With MACE-MPA-0+D3(BJ) (machine-learned potential), we obtain for CuAu-ordered GaAlN2 an energy relative to the Pmn21 structure of 6.37 meV/atom.